Relaxed structures from a DFT study of the reaction O-H* + Zr(NMe2)4 → O-Zr(NMe2)3* + HNMe2 (first ligand exchange) on amorphous SiO2 with 4.1 OH per nm²

They can include metastable forms, forms that only their symmetry keeps from distorting, and reference structures, such as a clean host or a free molecule. Many lattices were held, and may come from another functional. Learned potentials proposed many of the starting structures, and made any amorphous part.

A slab (8 C, 36 H, 4 N, 60 O, 29 Si and 1 Zr atoms), relaxed in r2SCAN+rVV10 with the first 34 atoms held:
138
Lattice="12.0481 0 0 -0.1842 12.0409 0 0 0 32.5" pbc="T T F"
H 6.495 8.504 6
H 1.397 2.37 6.221
H 5.891 4.253 6.189
H 11.44 11.547 6.236
O 0.269 11.591 6.618
O 0.771 2.226 6.933
O 8.161 3.645 7.092
H 10.633 4.226 7.212
Si 6.606 3.958 7.436
Si 6.571 8.685 7.449
Si 0.771 0.764 7.654
O 7.192 10.182 7.744
H 2.94 4.14 7.884
Si 9.444 3.98 8.027
O 5.941 2.668 8.148
O 7.549 7.546 8.092
O 5.076 8.57 8.086
O 2.237 0.405 8.21
O 6.488 5.182 8.481
O 9.145 0.083 8.704
O 11.695 0.874 8.784
O 9.067 5.368 8.81
O 3.884 10.753 8.875
O 9.703 2.679 8.951
Si 7.654 6.183 8.968
Si 7.948 10.878 9.001
Si 3.326 0.06 9.347
Si 10.2 1.178 9.301
Si 4.285 9.267 9.312
O 8.806 9.659 9.647
O 2.968 8.441 9.835
O 6.863 11.426 10.101
O 5.329 9.28 10.562
O 2.308 11.819 10.685
Si 3.015 4.3 9.328
O 3.02 5.896 9.467
O 4.472 1.162 9.66
Si 5.363 2.515 9.667
O 4.38 3.745 9.992
O 1.796 3.604 10.141
O 7.311 6.424 10.533
Si 2.85 7.024 10.579
O 6.53 2.618 10.802
O 10.354 1.099 10.902
Si 9.189 9.47 11.217
O 1.405 6.798 11.282
O 11.717 3.301 11.536
O 10.673 9.996 11.5
O 4.13 7.038 11.592
Si 1.284 3.328 11.655
O 8.997 7.957 11.715
Si 7.108 11.497 11.705
O 9.042 3.188 11.759
Si 10.452 2.374 11.908
Si 4.965 8.407 11.917
O 7.977 0.864 12.036
Si 7.614 2.437 11.998
Si 7.655 7.075 11.964
Si 1.992 0.291 12.129
O 8.167 10.355 12.109
O 1.924 1.922 12.188
O 0.314 11.8 12.359
O 6.407 7.986 12.507
O 1.692 4.584 12.633
O 5.862 11.345 12.726
Si 1.173 6.133 12.752
Si 11.421 10.582 12.805
O 3.989 9.276 12.864
O 7.947 6.014 13.142
O 0.25 9.339 13.349
O 2.745 11.636 13.262
O 10.73 1.843 13.398
O 11.718 6.173 13.357
O 7.131 2.778 13.501
O 1.976 7.187 13.718
H 3.899 2.378 13.781
H 5.078 4.624 13.9
O 10.361 11.226 13.881
Si 3.371 10.301 13.955
Si 1.178 8.469 14.363
Si 5.956 11.31 14.379
Si 10.319 0.712 14.471
H 7.982 10.365 14.456
H 2.509 2.999 14.694
Si 8.305 6.349 14.704
O 9.712 7.173 14.731
O 8.776 1.003 14.836
C 3.516 2.568 14.796
H 3.697 5.309 14.799
O 6.258 0.762 14.945
Si 7.404 1.907 14.879
C 4.623 4.721 14.899
Si 11.219 6.605 14.874
O 2.289 9.517 14.886
O 7.113 10.269 14.866
O 4.56 10.739 14.942
H 7.012 8.151 15.181
H 3.43 1.602 15.303
O 7.145 7.223 15.427
O 0.151 7.802 15.423
N 4.398 3.437 15.525
H 5.317 5.337 15.5
O 8.571 5.021 15.57
H 8.03 4.163 15.686
O 11.275 0.906 15.764
O 11.324 5.368 15.902
H 10.488 4.881 15.984
O 7.35 2.907 16.116
H 11.577 0.125 16.23
H 2.7 4.834 17.069
Zr 5.449 3.26 17.233
H 7.418 5.314 17.209
H 6.527 11.702 17.618
H 5.514 6.642 17.727
H 4.061 11.781 17.798
H 7.642 1.134 17.93
N 6.84 5.031 18.004
N 5.556 1.381 18.058
C 6.749 0.579 18.228
C 2.774 4.719 18.153
H 3.475 1.257 18.319
C 4.368 0.636 18.429
N 3.942 3.941 18.511
H 1.846 4.235 18.5
C 6.158 6.236 18.508
H 8.31 3.632 18.563
H 2.79 5.727 18.606
H 6.886 7.003 18.798
C 7.759 4.463 19.008
H 6.876 0.263 19.277
H 8.475 5.213 19.364
H 5.543 5.97 19.368
H 4.417 0.293 19.477
C 3.99 3.727 19.94
H 7.184 4.099 19.863
H 4.854 3.112 20.215
H 3.088 3.201 20.299
H 4.044 4.671 20.512

A slab (8 C, 36 H, 4 N, 60 O, 29 Si and 1 Zr atoms), relaxed in r2SCAN+rVV10 with the first 34 atoms held:
138
Lattice="12.0481 0 0 -0.1842 12.0409 0 0 0 32.5" pbc="T T F"
H 6.495 8.504 6
H 1.397 2.37 6.221
H 5.891 4.253 6.189
H 11.44 11.547 6.236
O 0.269 11.591 6.618
O 0.771 2.226 6.933
O 8.161 3.645 7.092
H 10.633 4.226 7.212
Si 6.606 3.958 7.436
Si 6.571 8.685 7.449
Si 0.771 0.764 7.654
O 7.192 10.182 7.744
H 2.94 4.14 7.884
Si 9.444 3.98 8.027
O 5.941 2.668 8.148
O 7.549 7.546 8.092
O 5.076 8.57 8.086
O 2.237 0.405 8.21
O 6.488 5.182 8.481
O 9.145 0.083 8.704
O 11.695 0.874 8.784
O 9.067 5.368 8.81
O 3.884 10.753 8.875
O 9.703 2.679 8.951
Si 7.654 6.183 8.968
Si 7.948 10.878 9.001
Si 3.326 0.06 9.347
Si 10.2 1.178 9.301
Si 4.285 9.267 9.312
O 8.806 9.659 9.647
O 2.968 8.441 9.835
O 6.863 11.426 10.101
O 5.329 9.28 10.562
O 2.308 11.819 10.685
Si 3.014 4.292 9.329
O 2.994 5.888 9.469
O 4.47 1.167 9.663
Si 5.366 2.519 9.671
O 4.386 3.755 9.989
O 1.811 3.574 10.148
O 7.329 6.418 10.538
Si 2.842 7.022 10.577
O 6.525 2.634 10.816
O 10.363 1.092 10.901
Si 9.198 9.485 11.216
O 1.395 6.798 11.284
O 11.735 3.277 11.55
O 10.688 10.001 11.496
O 4.126 7.031 11.583
O 9.053 3.195 11.742
Si 1.303 3.303 11.665
O 9.014 7.97 11.712
Si 7.111 11.502 11.706
Si 10.453 2.367 11.903
Si 4.962 8.4 11.91
O 7.986 0.871 12.004
Si 7.626 2.441 11.998
Si 7.668 7.095 11.959
Si 2.013 0.278 12.143
O 8.177 10.367 12.106
O 1.951 1.911 12.225
O 0.337 11.779 12.372
O 6.411 7.997 12.48
O 1.693 4.57 12.634
Si 1.165 6.113 12.743
O 5.865 11.369 12.735
Si 11.445 10.557 12.807
O 3.984 9.255 12.866
O 7.971 6.083 13.174
H 5.083 4.443 13.322
O 2.757 11.611 13.272
O 10.704 1.836 13.4
O 11.704 6.118 13.358
O 0.244 9.294 13.355
O 7.198 2.762 13.522
O 1.96 7.15 13.726
O 10.408 11.195 13.901
Si 3.37 10.271 13.967
H 3.841 5.414 14.132
H 3.986 2.466 14.267
C 4.831 4.954 14.268
H 5.54 5.773 14.407
Si 1.166 8.43 14.377
Si 5.935 11.352 14.39
Si 10.32 0.681 14.454
Si 8.163 6.526 14.74
H 8.027 10.683 14.703
O 8.745 0.834 14.76
Si 7.454 1.865 14.89
Si 11.229 6.501 14.891
O 9.708 7 14.905
O 2.284 9.478 14.891
O 7.135 10.363 14.89
O 4.565 10.716 14.943
O 6.222 0.803 14.964
H 2.812 3.468 15.13
H 7.179 8.595 15.055
C 3.822 3.026 15.204
O 7.168 7.648 15.288
N 4.832 4.047 15.396
O 0.136 7.732 15.425
H 8.097 4.324 15.485
O 11.262 0.965 15.743
O 7.809 5.248 15.677
H 0.015 4.634 15.858
O 11.29 5.205 15.863
H 3.827 2.31 16.03
O 7.611 2.804 16.145
H 4.28 6.646 16.202
H 11.389 0.267 16.388
Zr 6.09 4.192 17.038
C 4.523 6.943 17.224
H 5.039 7.916 17.177
H 8.804 4.008 17.6
H 6.491 1.154 17.654
H 8.651 6.416 17.817
H 3.574 7.102 17.765
N 5.331 5.934 17.88
H 4.81 0.722 18.009
C 5.653 1.36 18.322
N 5.297 2.764 18.294
N 8.253 4.419 18.352
C 8.823 5.739 18.654
H 9.9 5.679 18.854
H 3.338 2.431 19.019
H 8.062 2.511 19.208
C 4.236 3.029 19.249
H 3.952 4.083 19.23
C 5.598 6.323 19.247
H 5.936 1.038 19.339
H 6.178 7.258 19.317
C 8.366 3.515 19.505
H 8.33 6.151 19.536
H 6.147 5.539 19.78
H 4.658 6.491 19.801
H 9.389 3.483 19.903
H 4.541 2.764 20.276
H 7.697 3.854 20.3

A slab (8 C, 36 H, 4 N, 60 O, 29 Si and 1 Zr atoms), relaxed in r2SCAN+rVV10 with the first 34 atoms held:
138
Lattice="12.0481 0 0 -0.1842 12.0409 0 0 0 32.5" pbc="T T F"
H 6.495 8.504 6
H 1.397 2.37 6.221
H 5.891 4.253 6.189
H 11.44 11.547 6.236
O 0.269 11.591 6.618
O 0.771 2.226 6.933
O 8.161 3.645 7.092
H 10.633 4.226 7.212
Si 6.606 3.958 7.436
Si 6.571 8.685 7.449
Si 0.771 0.764 7.654
O 7.192 10.182 7.744
H 2.94 4.14 7.884
Si 9.444 3.98 8.027
O 5.941 2.668 8.148
O 7.549 7.546 8.092
O 5.076 8.57 8.086
O 2.237 0.405 8.21
O 6.488 5.182 8.481
O 9.145 0.083 8.704
O 11.695 0.874 8.784
O 9.067 5.368 8.81
O 3.884 10.753 8.875
O 9.703 2.679 8.951
Si 7.654 6.183 8.968
Si 7.948 10.878 9.001
Si 3.326 0.06 9.347
Si 10.2 1.178 9.301
Si 4.285 9.267 9.312
O 8.806 9.659 9.647
O 2.968 8.441 9.835
O 6.863 11.426 10.101
O 5.329 9.28 10.562
O 2.308 11.819 10.685
Si 3.014 4.298 9.326
O 3.011 5.893 9.461
O 4.473 1.163 9.66
Si 5.363 2.516 9.671
O 4.38 3.748 9.992
O 1.794 3.596 10.131
O 7.314 6.42 10.534
Si 2.846 7.022 10.573
O 6.52 2.62 10.821
O 10.345 1.094 10.903
Si 9.192 9.471 11.216
O 1.395 6.8 11.271
O 11.706 3.3 11.516
O 10.676 9.993 11.509
Si 1.274 3.319 11.641
O 4.127 7.031 11.582
O 8.995 7.958 11.714
Si 7.105 11.493 11.705
O 9.033 3.187 11.757
Si 10.445 2.375 11.901
Si 4.958 8.402 11.913
Si 7.609 2.437 12.014
Si 7.651 7.078 11.965
Si 1.996 0.284 12.134
O 7.963 0.862 12.052
O 8.173 10.359 12.106
O 1.904 1.914 12.179
O 0.325 11.777 12.374
O 6.401 7.988 12.499
O 1.673 4.58 12.616
Si 1.171 6.13 12.737
O 5.861 11.324 12.723
O 3.968 9.267 12.848
Si 11.414 10.576 12.822
O 7.953 6.033 13.153
O 2.758 11.636 13.265
O 10.73 1.849 13.391
O 11.718 6.146 13.364
O 0.212 9.318 13.384
O 7.162 2.773 13.535
H 5.242 4.685 13.468
H 4.212 2.408 13.553
O 1.965 7.186 13.703
O 10.353 11.237 13.886
Si 3.371 10.292 13.952
H 3.76 5.343 14.177
H 2.75 3.019 14.35
C 4.728 4.88 14.426
Si 1.178 8.461 14.371
H 8.006 10.355 14.429
Si 5.966 11.272 14.375
Si 10.337 0.725 14.475
C 3.78 2.679 14.535
Si 8.278 6.404 14.713
O 9.722 7.167 14.754
O 7.139 10.243 14.844
O 8.795 1.003 14.867
Si 7.402 1.862 14.879
Si 11.222 6.604 14.864
O 2.287 9.51 14.881
O 4.575 10.696 14.934
O 6.273 0.719 14.951
H 5.311 5.628 14.976
H 3.727 1.757 15.127
N 4.57 3.679 15.208
H 7.048 8.252 15.172
O 7.145 7.313 15.395
O 0.174 7.762 15.442
O 8.453 5.013 15.546
O 11.34 0.962 15.722
H 9.356 4.901 15.901
O 11.142 5.332 15.876
H 2.296 4.663 16.024
H 7.64 3.705 16.064
O 7.294 2.784 16.206
H 11.934 4.906 16.232
H 11.398 0.31 16.423
C 2.043 4.586 17.087
Zr 5.031 3.398 17.199
H 1.128 3.954 17.183
H 3.719 11.808 17.189
H 2.949 1.229 17.541
H 1.769 5.596 17.45
H 6.181 11.859 17.707
N 3.135 4.019 17.822
C 3.808 0.632 17.868
N 5.009 1.44 17.884
H 4.79 6.307 17.861
H 6.454 6.912 17.931
N 6.249 4.812 18.117
C 5.762 6.161 18.343
C 6.146 0.685 18.357
H 7.046 1.307 18.388
H 8.294 5.313 18.356
H 7.901 3.598 18.594
C 7.532 4.617 18.751
H 3.574 0.232 18.869
C 2.837 3.927 19.236
H 5.98 0.288 19.371
H 1.965 3.277 19.433
H 5.638 6.375 19.418
H 2.615 4.912 19.68
H 3.688 3.503 19.782
H 7.483 4.787 19.84

A slab (8 C, 36 H, 4 N, 60 O, 29 Si and 1 Zr atoms), relaxed in r2SCAN+rVV10 with the first 34 atoms held:
138
Lattice="12.0481 0 0 -0.1842 12.0409 0 0 0 32.5" pbc="T T F"
H 6.495 8.504 6
H 1.397 2.37 6.221
H 5.891 4.253 6.189
H 11.44 11.547 6.236
O 0.269 11.591 6.618
O 0.771 2.226 6.933
O 8.161 3.645 7.092
H 10.633 4.226 7.212
Si 6.606 3.958 7.436
Si 6.571 8.685 7.449
Si 0.771 0.764 7.654
O 7.192 10.182 7.744
H 2.94 4.14 7.884
Si 9.444 3.98 8.027
O 5.941 2.668 8.148
O 7.549 7.546 8.092
O 5.076 8.57 8.086
O 2.237 0.405 8.21
O 6.488 5.182 8.481
O 9.145 0.083 8.704
O 11.695 0.874 8.784
O 9.067 5.368 8.81
O 3.884 10.753 8.875
O 9.703 2.679 8.951
Si 7.654 6.183 8.968
Si 7.948 10.878 9.001
Si 3.326 0.06 9.347
Si 10.2 1.178 9.301
Si 4.285 9.267 9.312
O 8.806 9.659 9.647
O 2.968 8.441 9.835
O 6.863 11.426 10.101
O 5.329 9.28 10.562
O 2.308 11.819 10.685
Si 3.013 4.298 9.326
O 3.009 5.893 9.461
O 4.472 1.163 9.66
Si 5.363 2.517 9.671
O 4.379 3.748 9.991
O 1.794 3.595 10.131
O 7.314 6.419 10.535
Si 2.845 7.022 10.573
O 6.519 2.621 10.82
O 10.347 1.096 10.903
Si 9.192 9.472 11.217
O 1.396 6.8 11.273
O 11.707 3.303 11.52
O 10.675 9.994 11.511
Si 1.275 3.32 11.642
O 4.127 7.03 11.583
O 8.996 7.958 11.714
Si 7.106 11.494 11.704
O 9.034 3.188 11.758
Si 10.446 2.376 11.902
Si 4.958 8.401 11.912
O 7.967 0.863 12.048
Si 7.609 2.437 12.012
Si 7.652 7.079 11.965
Si 1.995 0.283 12.134
O 8.171 10.358 12.106
O 1.902 1.913 12.178
O 0.326 11.775 12.377
O 6.402 7.988 12.498
O 1.679 4.579 12.617
Si 1.174 6.129 12.74
O 5.862 11.332 12.725
O 3.969 9.268 12.846
Si 11.413 10.576 12.825
O 7.954 6.036 13.155
O 2.759 11.636 13.263
O 10.731 1.85 13.393
O 11.722 6.14 13.37
O 0.208 9.317 13.389
O 7.16 2.772 13.532
H 5.236 4.652 13.481
H 4.205 2.372 13.551
O 1.967 7.187 13.705
Si 3.372 10.292 13.95
O 10.352 11.24 13.888
H 3.768 5.32 14.21
H 2.745 2.996 14.345
C 4.733 4.842 14.446
Si 1.179 8.462 14.374
Si 5.965 11.278 14.376
Si 10.33 0.728 14.476
C 3.771 2.644 14.532
H 8.012 10.376 14.451
Si 8.278 6.414 14.714
O 9.726 7.17 14.754
O 8.786 0.998 14.861
Si 7.398 1.866 14.879
Si 11.223 6.602 14.867
O 2.287 9.513 14.88
O 7.141 10.253 14.851
O 4.576 10.696 14.931
O 6.267 0.725 14.957
H 5.33 5.574 15
H 3.705 1.72 15.119
N 4.568 3.631 15.214
H 7.05 8.268 15.162
O 7.148 7.33 15.39
O 0.177 7.759 15.446
O 8.444 5.028 15.557
O 11.323 0.968 15.73
H 9.347 4.91 15.909
O 11.136 5.334 15.883
H 7.632 3.718 16.054
H 2.328 4.609 16.054
O 7.304 2.792 16.204
H 11.922 4.882 16.216
H 11.3 0.365 16.476
H 1.107 3.714 17.005
C 1.999 4.38 17.073
Zr 5.014 3.318 17.205
H 4.048 11.609 17.29
H 3.124 0.938 17.524
H 1.663 5.323 17.546
H 4.572 6.194 17.676
N 3.054 3.745 17.812
H 6.178 6.934 17.771
H 6.456 11.928 17.764
C 4.024 0.451 17.914
N 5.138 1.376 17.929
N 6.132 4.836 18.064
C 5.534 6.152 18.199
H 8.124 5.494 18.341
C 6.339 0.734 18.409
H 7.178 1.436 18.439
H 7.848 3.766 18.638
C 7.403 4.761 18.743
H 3.789 0.083 18.927
H 1.765 2.798 19.209
C 2.647 3.463 19.173
H 5.346 6.41 19.255
H 6.208 0.328 19.426
H 3.454 2.962 19.719
H 2.383 4.379 19.728
H 7.308 4.969 19.822

A slab (8 C, 36 H, 4 N, 60 O, 29 Si and 1 Zr atoms), relaxed in r2SCAN+rVV10 with the first 34 atoms held:
138
Lattice="12.0481 0 0 -0.1842 12.0409 0 0 0 32.5" pbc="T T F"
H 6.495 8.504 6
H 1.397 2.37 6.221
H 5.891 4.253 6.189
H 11.44 11.547 6.236
O 0.269 11.591 6.618
O 0.771 2.226 6.933
O 8.161 3.645 7.092
H 10.633 4.226 7.212
Si 6.606 3.958 7.436
Si 6.571 8.685 7.449
Si 0.771 0.764 7.654
O 7.192 10.182 7.744
H 2.94 4.14 7.884
Si 9.444 3.98 8.027
O 5.941 2.668 8.148
O 7.549 7.546 8.092
O 5.076 8.57 8.086
O 2.237 0.405 8.21
O 6.488 5.182 8.481
O 9.145 0.083 8.704
O 11.695 0.874 8.784
O 9.067 5.368 8.81
O 3.884 10.753 8.875
O 9.703 2.679 8.951
Si 7.654 6.183 8.968
Si 7.948 10.878 9.001
Si 3.326 0.06 9.347
Si 10.2 1.178 9.301
Si 4.285 9.267 9.312
O 8.806 9.659 9.647
O 2.968 8.441 9.835
O 6.863 11.426 10.101
O 5.329 9.28 10.562
O 2.308 11.819 10.685
Si 3.003 4.294 9.329
O 2.988 5.889 9.463
O 4.476 1.164 9.665
Si 5.364 2.522 9.68
O 4.377 3.752 9.989
O 1.793 3.575 10.138
O 7.296 6.451 10.518
Si 2.844 7.02 10.578
O 10.316 1.072 10.904
O 6.503 2.642 10.864
Si 9.217 9.484 11.208
O 1.404 6.796 11.291
O 11.713 3.248 11.543
O 10.71 9.989 11.478
O 4.141 7.02 11.568
Si 1.284 3.3 11.655
O 9.002 7.975 11.705
Si 7.098 11.467 11.708
O 9.035 3.162 11.785
Si 10.443 2.334 11.922
Si 7.644 7.118 11.937
Si 4.949 8.402 11.91
Si 7.601 2.434 12.049
Si 2.014 0.274 12.142
O 7.892 0.855 12.096
O 8.22 10.388 12.102
O 1.933 1.904 12.201
O 0.34 11.774 12.377
O 6.401 8.018 12.497
O 1.675 4.563 12.62
O 5.86 11.218 12.716
Si 1.162 6.111 12.752
O 3.925 9.24 12.833
Si 11.454 10.541 12.801
O 7.943 6.04 13.085
O 11.698 6.14 13.344
O 0.257 9.279 13.329
O 2.761 11.617 13.279
O 10.705 1.786 13.409
O 7.252 2.776 13.622
H 4.179 2.358 13.667
H 5.181 4.67 13.717
O 1.966 7.143 13.732
O 10.415 11.178 13.894
Si 3.348 10.253 13.957
Si 1.163 8.421 14.376
Si 5.959 11.186 14.367
Si 10.343 0.645 14.499
H 2.743 2.96 14.514
H 3.714 5.241 14.527
H 8.039 4.222 14.551
H 8.028 10.353 14.564
C 3.766 2.577 14.671
C 4.699 4.778 14.707
Si 8.259 6.334 14.664
O 9.697 7.069 14.798
O 6.251 0.66 14.883
O 8.787 0.856 14.858
Si 7.425 1.744 14.914
Si 11.218 6.533 14.88
O 2.261 9.486 14.891
O 7.131 10.179 14.878
O 4.568 10.625 14.934
H 3.699 1.622 15.205
O 8.366 4.813 15.257
H 5.291 5.49 15.292
H 7.099 8.165 15.303
N 4.586 3.514 15.395
O 7.134 7.201 15.409
O 0.126 7.748 15.422
H 0.075 0.779 15.895
O 11.169 0.876 15.863
O 11.379 5.276 15.876
H 10.629 4.677 15.957
O 7.353 2.557 16.31
H 7.665 3.482 16.353
H 2.239 4.431 16.398
H 3.516 11.664 17.268
Zr 5.084 3.164 17.375
C 2.115 4.403 17.484
H 5.98 11.45 17.518
H 1.207 3.814 17.704
H 2.924 1.132 17.818
H 1.904 5.432 17.825
N 5.023 1.154 17.909
H 5.13 6.093 17.943
C 3.76 0.448 18
H 6.833 6.564 18.042
H 7.086 0.794 18.135
N 3.287 3.851 18.114
C 6.128 0.271 18.208
N 6.459 4.485 18.227
C 6.079 5.869 18.443
H 8.549 4.763 18.498
H 7.955 3.116 18.799
C 7.702 4.176 18.9
H 3.612 0.001 18.997
H 5.869 11.895 19.226
H 5.954 6.097 19.515
C 3.165 3.816 19.557
H 2.313 3.197 19.885
H 4.069 3.39 20.015
H 7.651 4.401 19.978
H 3.025 4.822 19.986

A slab (6 C, 29 H, 3 N, 60 O, 29 Si and 1 Zr atoms), relaxed in r2SCAN+rVV10 with the first 34 atoms held:
128
Lattice="12.0481 0 0 -0.1842 12.0409 0 0 0 32.5" pbc="T T F"
H 6.495 8.504 6
H 1.397 2.37 6.221
H 5.891 4.253 6.189
H 11.44 11.547 6.236
O 0.269 11.591 6.618
O 0.771 2.226 6.933
O 8.161 3.645 7.092
H 10.633 4.226 7.212
Si 6.606 3.958 7.436
Si 6.571 8.685 7.449
Si 0.771 0.764 7.654
O 7.192 10.182 7.744
H 2.94 4.14 7.884
Si 9.444 3.98 8.027
O 5.941 2.668 8.148
O 7.549 7.546 8.092
O 5.076 8.57 8.086
O 2.237 0.405 8.21
O 6.488 5.182 8.481
O 9.145 0.083 8.704
O 11.695 0.874 8.784
O 9.067 5.368 8.81
O 3.884 10.753 8.875
O 9.703 2.679 8.951
Si 7.654 6.183 8.968
Si 7.948 10.878 9.001
Si 3.326 0.06 9.347
Si 10.2 1.178 9.301
Si 4.285 9.267 9.312
O 8.806 9.659 9.647
O 2.968 8.441 9.835
O 6.863 11.426 10.101
O 5.329 9.28 10.562
O 2.308 11.819 10.685
Si 3.02 4.294 9.328
O 3.017 5.89 9.453
O 4.471 1.165 9.66
Si 5.367 2.515 9.67
O 4.39 3.75 9.991
O 1.814 3.584 10.149
O 7.333 6.41 10.544
Si 2.845 7.018 10.565
O 6.53 2.622 10.81
O 10.355 1.089 10.901
Si 9.192 9.474 11.218
O 1.392 6.782 11.251
O 11.732 3.274 11.533
O 10.678 9.998 11.502
O 4.124 7.03 11.577
O 9.05 3.186 11.748
Si 1.298 3.306 11.661
O 9.004 7.96 11.721
Si 7.107 11.494 11.705
Si 10.454 2.365 11.903
Si 4.956 8.401 11.909
O 7.979 0.861 12.026
Si 7.623 2.433 11.999
Si 7.658 7.083 11.973
Si 2.007 0.28 12.142
O 8.168 10.357 12.105
O 1.95 1.915 12.222
O 0.33 11.784 12.369
O 6.402 7.996 12.481
O 1.68 4.575 12.634
Si 1.153 6.124 12.72
O 5.853 11.35 12.719
Si 11.427 10.572 12.813
O 3.972 9.259 12.855
O 7.932 6.078 13.207
O 11.692 6.142 13.324
O 2.755 11.618 13.273
O 10.719 1.842 13.4
O 0.224 9.314 13.372
O 7.175 2.768 13.516
O 1.953 7.171 13.686
H 5.025 5.895 13.854
O 10.376 11.221 13.889
Si 3.365 10.273 13.962
H 5.204 4.194 14.309
H 3.598 4.928 14.28
Si 1.161 8.436 14.369
Si 5.936 11.338 14.371
Si 10.323 0.704 14.468
C 4.65 5.118 14.539
H 8.037 10.627 14.61
O 8.757 0.895 14.805
Si 8.169 6.541 14.767
O 6.217 0.794 14.928
Si 7.433 1.872 14.89
Si 11.215 6.519 14.861
O 9.707 7.058 14.851
O 2.281 9.481 14.885
O 7.146 10.36 14.868
O 4.569 10.705 14.935
H 7.168 8.593 15.077
O 7.158 7.648 15.317
O 0.148 7.718 15.417
H 4.468 7.548 15.607
O 11.292 0.97 15.737
H 8.318 4.407 15.654
O 11.231 5.207 15.807
O 7.907 5.285 15.77
H -0.04 4.647 15.875
N 4.814 5.491 15.926
H 3.27 1.669 16.014
O 7.478 2.841 16.129
H 3.004 3.422 16.177
H 3.058 6.632 16.185
C 4.154 6.725 16.268
H 11.225 0.408 16.511
C 3.322 2.523 16.711
Zr 6.016 4.2 16.927
N 4.658 2.699 17.234
H 5.059 0.618 17.326
H 4.39 7.011 17.297
H 2.595 2.327 17.516
H 7.254 6.632 17.895
C 5.108 1.522 17.952
H 6.149 1.637 18.28
H 4.496 1.339 18.85
N 6.39 4.929 18.798
C 7.07 6.209 18.889
H 8.041 6.124 19.403
H 6.463 6.941 19.445
H 5.529 3.445 20.003
C 6.073 4.388 20.1
H 6.981 4.201 20.696
H 5.442 5.081 20.679

A slab (6 C, 29 H, 3 N, 60 O, 29 Si and 1 Zr atoms), relaxed in r2SCAN+rVV10 with the first 34 atoms held:
128
Lattice="12.0481 0 0 -0.1842 12.0409 0 0 0 32.5" pbc="T T F"
H 6.495 8.504 6
H 1.397 2.37 6.221
H 5.891 4.253 6.189
H 11.44 11.547 6.236
O 0.269 11.591 6.618
O 0.771 2.226 6.933
O 8.161 3.645 7.092
H 10.633 4.226 7.212
Si 6.606 3.958 7.436
Si 6.571 8.685 7.449
Si 0.771 0.764 7.654
O 7.192 10.182 7.744
H 2.94 4.14 7.884
Si 9.444 3.98 8.027
O 5.941 2.668 8.148
O 7.549 7.546 8.092
O 5.076 8.57 8.086
O 2.237 0.405 8.21
O 6.488 5.182 8.481
O 9.145 0.083 8.704
O 11.695 0.874 8.784
O 9.067 5.368 8.81
O 3.884 10.753 8.875
O 9.703 2.679 8.951
Si 7.654 6.183 8.968
Si 7.948 10.878 9.001
Si 3.326 0.06 9.347
Si 10.2 1.178 9.301
Si 4.285 9.267 9.312
O 8.806 9.659 9.647
O 2.968 8.441 9.835
O 6.863 11.426 10.101
O 5.329 9.28 10.562
O 2.308 11.819 10.685
Si 3.02 4.293 9.328
O 3.015 5.89 9.453
O 4.471 1.165 9.66
Si 5.367 2.515 9.67
O 4.389 3.751 9.992
O 1.814 3.583 10.149
O 7.332 6.409 10.544
Si 2.846 7.017 10.565
O 6.529 2.622 10.812
O 10.355 1.088 10.901
Si 9.194 9.474 11.218
O 1.393 6.781 11.253
O 11.732 3.274 11.534
O 10.681 9.995 11.503
O 4.126 7.028 11.574
Si 1.299 3.305 11.662
O 9.004 7.96 11.719
Si 7.107 11.493 11.704
O 9.049 3.186 11.75
Si 10.454 2.364 11.904
Si 4.955 8.401 11.908
O 7.977 0.861 12.028
Si 7.622 2.433 12.001
Si 7.657 7.085 11.973
Si 2.01 0.278 12.143
O 8.172 10.358 12.105
O 1.949 1.913 12.222
O 0.333 11.779 12.373
O 6.402 7.998 12.481
O 1.683 4.572 12.634
Si 1.159 6.122 12.722
O 5.854 11.345 12.718
Si 11.43 10.566 12.815
O 3.968 9.258 12.851
O 7.932 6.086 13.211
O 11.698 6.139 13.328
O 2.76 11.619 13.274
O 10.719 1.84 13.4
O 0.223 9.307 13.375
O 7.177 2.766 13.519
O 1.959 7.17 13.687
H 4.971 5.855 13.802
O 10.378 11.217 13.89
Si 3.367 10.272 13.961
H 5.185 4.17 14.296
H 3.576 4.9 14.345
Si 1.167 8.434 14.37
Si 5.938 11.33 14.371
Si 10.325 0.7 14.468
C 4.643 5.099 14.532
H 8.042 10.611 14.59
O 8.759 0.894 14.806
Si 8.181 6.566 14.764
O 9.714 7.102 14.826
O 6.216 0.787 14.927
Si 7.432 1.863 14.888
Si 11.211 6.533 14.855
O 2.282 9.483 14.885
O 7.152 10.356 14.865
O 4.573 10.696 14.935
H 7.167 8.602 15.096
O 7.162 7.655 15.326
O 0.158 7.714 15.422
H 8.457 4.462 15.625
H 4.5 7.559 15.564
O 11.293 0.969 15.736
O 11.185 5.22 15.804
O 7.973 5.292 15.764
H 11.95 4.645 15.877
N 4.89 5.513 15.895
O 7.467 2.825 16.134
H 3.003 1.987 16.231
H 3.127 6.63 16.205
C 4.224 6.74 16.247
H 2.95 3.76 16.4
H 11.258 0.382 16.493
C 3.215 2.831 16.912
Zr 6.087 4.227 16.911
N 4.602 2.86 17.312
H 4.5 7.044 17.26
H 4.811 0.748 17.371
H 2.544 2.715 17.78
C 4.977 1.638 17.998
H 6.04 1.654 18.27
H 8.53 5.501 18.267
N 6.528 5.039 18.739
H 4.399 1.504 18.927
C 7.823 5.584 19.098
H 7.75 6.651 19.364
H 4.632 4.682 19.565
C 5.596 5.112 19.847
H 8.257 5.059 19.963
H 5.427 6.156 20.158
H 5.969 4.567 20.729
